Simulation summary

In the lab, ReI3 (phase not stated) shows a formation enthalpy of -10 kJ/mol (single crystal, 298 K). monoclinic ReI3 in P21/m was studied in rVV10, where its ΔHf equals -0.4 eV atom⁻¹.

Within SevenNet-l3i5 (machine-learned potential), a neutral He interstitial in Mn2FeGa in P4/mmm (32-atom cell, from the pure elements) is found to have a ΔEf of 1.6 eV.

a (100)-oriented tetragonal Hg3ZnSe4 surface in I-42m (9.0 Å thick) was studied in GAM, where its calculated E_gap equals 0.8 eV.

Within r²SCAN, an atomically thin sheet of monoclinic ZrReS4 in C2/m (3-layer-thick film) is found to have a N(E) within ~0.2 eV of EF of 0.353 states/eV per atom.

Within SOGGA, a neutral Sb-on-Y antisite in Y2Sc2CSb2 in I4/mmm (35-atom cell) is found to have a N(E) within ~0.4 eV of EF of 0.689 states/eV per atom.

tetragonal MnV2O4 in I41/amd was studied in r²SCAN (remark: not the ground state), where its a-axis lattice constant equals 6.002 Å and its c-axis lattice parameter equals 8.490 Å.

orthorhombic Rh5Al in Cmmm was studied in HSE, where its calculated E_gap equals 0.0 eV.

Within GGA-PBEsol, the (001) surface of Y3Pt in Pnma (12.9 Å film) is found to have a surface energy σ of 1.3 J/m².

Within MS1, triclinic Al12GeP7As2Sb2 in P1 (long dopant–dopant distance) (remark: doubtful: it includes the strain energy of another functional's geometry) is found to have an energy change ΔE on forming the pair from isolated defects of -0.035 eV.

Within AM05, trigonal Rb2NaRhBr6 in P-3m1 is found to have a calculated maximum gap around the Fermi energy of 1.394 eV and a calculated ε(lowest unoccupied) − ε(highest occupied) of 1.394 eV.

Within GGA-PBEsol, a neutral Al_Pt center in tetragonal CoPt2Al in P4/mmm (32-site supercell) is found to have a N(E) within ~0.4 eV of EF of 1.016 states/eV per atom, a spin polarization near the Fermi level of -58.32 %, a total magnetic moment per cell of 11.97 μB and a largest local spin magnetic moment μ_spin of 1.345 μB.

Within PBEsol+DMFT, a Mo_Hg center in stannite Cu2HgSiTe4 in I-42m (1 out of 4) is found to have a maximum PM-phase persistent d-shell moment of 2.126 μB and a largest instantaneous d-shell magnetic moment of 2.628 μB.

When bulk Cu2O (Pn-3m) is measured, the band gap is 2.17 eV (0 K, direct). a (100)-oriented orthorhombic Cu2O surface in Cmcm (5.5 Å thick) was studied in vdW-DF3-opt2, where its calculated direct band gap equals 0.252 eV.

orthorhombic NbCo6Al5 in Cmmm was studied in SevenNet-l3i5 (machine-learned potential), where its lowest ω_opt(Γ) (< 0 if imaginary) equals 118.3 cm-1.

Within HSE, a (001)-oriented monoclinic TlPO3 surface in P21/c (18.1 Å thick) is found to have an electron affinity χ of 2.2 eV.

a (110)-oriented tetragonal CaYRh2 surface in P4/mmm (9.5 Å thick) was studied in r²SCAN, where its work function φ equals 3.3 eV.